formula	space group	system	functional	remark	substitutional energy [eV]
MgPb6S7	#2	Sb atom occupying a S lattice site (site 4 of 4), 1 in 14	GGA-PBEsol	-	2.45
indium monotelluride-II	-	Ag atom occupying an In lattice site, 1 in 16	GGA-PBEsol	-	0.24
LiPd2	Fd-3m	Au substituting for Li, 1 in 8	LAK	doubtful: it includes the strain energy of another functional's geometry	0.83
BaTaSe3	#194	Sr atom occupying a Ba lattice site, 1 in 6	PET-OMat-S (machine-learned potential)	-	0.42
BaTaRuAs2	I-4m2	Ga substituting for As, 1 in 10	r2SCAN meta-GGA	-	1.36
HfTiInAl	#99	Zr atom occupying a Hf lattice site, 1 in 8	HSE06 hybrid DFT	-	-0.29
β′-molybdenum(VI) oxide	#14	Hf atom occupying a Mo lattice site (site 2 of 2), 1 in 8	DFT-LDA	doubtful: it includes the strain energy of another functional's geometry	0.13
Ti5Se4	#87	W atom occupying a Ti lattice site (7-fold site), 1 in 15	r2SCAN meta-GGA	-	2.04
MgNi4O8	#166	Se atom occupying an O lattice site (3-fold site), 1 in 16	vdW-DF2	not the ground state; doubtful: it includes the strain energy of another functional's geometry	1.60
Cu3P	P63cm	As substituting for P, 1 in 6	r2SCAN meta-GGA	-	0.48
Ca2MgAl3	#166	Sn atom occupying an Al lattice site, 1 in 24	SevenNet-0 (machine-learned potential)	-	-0.58
ScZrN	#156	O atom occupying a N lattice site, 1 in 9	HSE06 hybrid DFT	-	-1.75
Pb2TiNbO6	#123	Sn atom occupying a Pb lattice site, 1 in 8	PET-OMat-S (machine-learned potential)	-	0.29
Ti4Al3	#65	Si atom occupying an Al lattice site, 1 in 12	vdW-DF-C09	doubtful: it includes the strain energy of another functional's geometry	-0.73
L12 titanium trialuminide	-	Mg atom occupying an Al lattice site, 1 in 24	r²SCAN+rVV10	-	0.56
In2Ga2As3Sb	Fmm2	Ge substituting for Sb, 1 in 4	r²SCAN+rVV10	-	0.82